Crystal	System	Functional	Remark	⟨d⟩ of the stretching bonds [Å]	Cartesian harmonic force constant k coupling the two atoms along their bond [eV/Å²]	Fraction of the band's vibrational character from the assigned motion [%]
hydroxylated ($\bar{1}$11) surface of monoclinic HfO$_{2}$ with 2.3 terminal OH/nm² and 2.3 bridging OH/nm²	band of the antisymmetric Mo-O stretch of O bonded to Hf and Mo (mixed with the bend of OH bonded to two Hf; 3 modes per cell) at the reacting site after the step O-H* + MoO2Cl2 → O-MoO2Cl* + HCl, 1.3 nm² supercell	r2SCAN+rVV10	the product may have lower forms	1.773	31.5	62